Simulation summary

Ag12Ga3Sn (P4/mmm, #123), Si incorporated on the Ga sublattice (site 2 of 2), site fraction 1/6 by DFT (LDA) (remark: doubtful: it includes the strain energy of another functional's geometry) → energy of substitution 0.7 eV